Computed values

* Co2AgAl4 in R3m, (11-20) surface, 7.0 Å film: PBEsol ⟨dNN⟩ 2.453 Å, slab thickness between the outermost nuclei 5.754 Å, shortest interatomic contact 2.270 Å